Q: What does r2SCAN's bands with HSE06+D3's correction to the gap (with spin-orbit coupling) give for AlCdSbTe (R3m) (temperature: 900, carriers: electrons, doping: 19)?
A: The theoretical band gap with spin-orbit coupling is 1.78 eV.

Q: What does DFT-HSE06 give for O12YZr5 (P1)?
A: The theoretical band gap with spin-orbit coupling is 2.26 eV.

Task: estimate the r2SCAN's bands with HSE06's correction to the gap (with spin-orbit coupling) result for ZnAlAsS (R3m) (temperature: 900, carriers: electrons, doping: 19).
Answer: theoretical band gap with spin-orbit coupling 2.18 eV

Task: estimate the r2SCAN's bands with HSE06's correction to the gap (with spin-orbit coupling) result for CdCu2GeS3Te (Cm) (temperature: 600, carriers: holes, doping: 19).
Answer: theoretical band gap with spin-orbit coupling 1.23 eV